Li2MgFeO4 (space group No. 13) was studied in r²SCAN+U, where its mass density equals 3.74 g/cc and its energy relative to competing phases equals 18 meV/atom.